Calculated properties

- TiO₂(101) [I4₁/amd]/cubic BeSe(110) heterostructure: r²SCAN+rVV10 with HSE06 band edges ΔEv (TiO₂ relative to BeSe) -2.97 eV, ΔEc (TiO₂ relative to BeSe) -2.71 eV
- KNbO₃/KSbO₃ heterojunction, (001) orientation, at the in-plane lattice constant of SrTiO₃: a dielectric-dependent hybrid+SOC ΔEv (KNbO₃ relative to KSbO₃) 0.371 eV, calculated band gap of KNbO₃ 2.98 eV, calculated band gap of KSbO₃ 1.44 eV
- rhombohedral PdCoO₂(0001)/hexagonal LaZn₅(0001), coincidence cell 2: r²SCAN+rVV10 separation work 4.82 J/m², shortest film–substrate distance 2.51 Å, Φ(PdCoO₂) − Φ(LaZn₅) 0.0984 eV
- Ba₃Be/HfO₂: DFT-r2SCAN (remark: a learned potential made the glass) vacuum work function of the electrode cleaved from the insulator 2.33 eV
- Sc₂Ti₂V₃W₅B₈C₄ (Amm2, orthorhombic): DFT-PBEsol bulk modulus K 288 GPa
- cubic KBr(100)/hexagonal BaAgSb(101̄0) heterostructure: r²SCAN+rVV10 with HSE06 band edges ΔEv (KBr relative to BaAgSb) -5.01 eV, ΔEc (KBr relative to BaAgSb) 0.152 eV
- H-phase Ti₂AlN(0001)/B3 AlSb(111)B, coincidence cell 2: r²SCAN+rVV10 shortest film–substrate distance 2.67 Å, interface dipole -0.309 eV
- cubic CdS(110)/orthorhombic PtGeSe(010) heterostructure, coincidence cell 2: r²SCAN+rVV10 with HSE06 band edges ΔEv (CdS relative to PtGeSe) -1.17 eV, ΔEc (CdS relative to PtGeSe) 0.0462 eV
- cubic BaF₂(110)/cubic PbF₂(110), coincidence cell 2: r²SCAN+rVV10 separation work 1.02 J/m², shortest film–substrate distance 2.58 Å, interface dipole -1.05 eV
- cubic LaN(100)/cubic SrZrO₃(100) heterostructure: r²SCAN+rVV10 with HSE06 band edges ΔEv (LaN relative to SrZrO₃) 1.56 eV, ΔEc (LaN relative to SrZrO₃) -2.64 eV
- face-centered cubic Al(110)/rhombohedral CaSnF₆(011̄2), coincidence cell 2: r²SCAN+rVV10 shortest film–substrate distance 1.75 Å, interface dipole 0.0871 eV
- rhombohedral InF₃(011̄2)/anosovite-type Ta₃N₅(110): r²SCAN+rVV10 separation work 1.08 J/m², shortest film–substrate distance 2.03 Å, interface dipole 0.293 eV
- Mg2Ir2B (Immm): DFT-PBEsol magnetic moment per atom 0.00 μ_B/atom
- Pt(001)–ThO₂(111) interface: r²SCAN+rVV10 (remark: this method failed a lab check: a work of adhesion's change between two substrates) ideal work of separation (W_sep) 1.49 J/m², work of adhesion (capped at twice the metal surface energy) 1.49 J/m², contact angle 114 degrees
- AlTi/HfO₂: DFT-r2SCAN (remark: a learned potential made the glass) vacuum work function of the electrode cleaved from the insulator 3.81 eV, ideal work of separation with unrelaxed surfaces 2.50 J/m²
- 2L-La₂TeI₂: r²SCAN+rVV10 (remark: this method failed a lab check: normal stiffness) normal traction–separation stiffness 28.5 GPa/nm
- cubic InP(110)/post-perovskite CaPtO₃(110): r²SCAN+rVV10 separation work 2.21 J/m², shortest film–substrate distance 1.63 Å, interface dipole -1.40 eV
- W(110)–N-terminated MoN(112̄0) interface: r²SCAN+rVV10 ideal work of separation (W_sep) 3.75 J/m², work of adhesion (capped at twice the metal surface energy) 3.75 J/m², contact angle 92.3 degrees, interfacial spacing d 1.21 Å
- ZnSe(001) covered by Gd₃Si₅: r²SCAN with HSE06 band edges (remark: this method failed a lab check: a barrier's change between two contacts on one III–V crystal; this method failed a lab check: a barrier's change between two nitrides or other such compounds on Si or Ge; 4f levels left out) φBn 0.805 eV, φBp 1.49 eV
- Fe(110)–Y₂O₃(110) interface: r²SCAN+rVV10 interfacial spacing d 2.05 Å
- tetragonal AgAlSe₂(101)/hexagonal MoTe₂(0001): r²SCAN+rVV10 separation work 0.267 J/m², shortest film–substrate distance 3.02 Å, interface dipole 0.339 eV
- orthorhombic SiS₂(010)/α-CaF₂(110): r²SCAN+rVV10 separation work 0.216 J/m², shortest film–substrate distance 3.08 Å, interface dipole 0.0751 eV
- face-centered cubic Pt(110)/cubic Ge(110), coincidence cell 2: r²SCAN+rVV10 shortest film–substrate distance 2.50 Å, interface dipole 0.756 eV
- face-centered cubic Pt(111) on cubic CdF₂(111): r²SCAN+rVV10 with HSE06 band edges (remark: this method failed a lab check: a barrier's change between two metals on one substrate) φBn 1.23 eV, φBp 4.00 eV
- wurtzite ZnS (P6₃mc, hexagonal): DFT-r2SCAN calculated energy gap 2.78 eV [lab value: band gap 3.91 eV (2H, 2 K, gap at Gamma)]
- hexagonal Co(101̄1)/orthorhombic ZnCl₂(100): r²SCAN+rVV10 (remark: this method failed a lab check: work of separation) separation work 1.08 J/m²
- rutile-type RuO₂(110)/tetragonal CuAl₂(101), coincidence cell 2: r²SCAN+rVV10 separation work 3.09 J/m², shortest film–substrate distance 1.76 Å, Φ(RuO₂) − Φ(CuAl₂) 1.05 eV
- Ba4PbTi2SnO12 (P4/mmm): DFT-r2SCAN modulus of rigidity 98 GPa, E-modulus 245 GPa
- Pm-3m KZnF3(100) on F-43m AlP(110): r²SCAN+rVV10 with HSE06 band edges ΔEv (KZnF₃ relative to AlP) -2.90 eV, ΔEc (KZnF₃ relative to AlP) 1.21 eV
- Mn₂FeCoNi₂ (P4mm, tetragonal): DFT-r2SCAN theoretical density 7.82 g/cm³, energy relative to competing phases 42 meV per atom, cohesive energy Ec 4.42 eV/atom, DOS at the Fermi level 0.54 per eV per atom
- P63/mmc Ti2AlC(0001) on P63mc AlN(10-10), fit 4: r²SCAN+rVV10 shortest film–substrate distance 2.10 Å, interface dipole 1.12 eV
- Pbcn W2C(111) on P21/c ZrO2(111): r²SCAN+rVV10 (remark: this method failed a lab check: work of separation) separation work 2.59 J/m²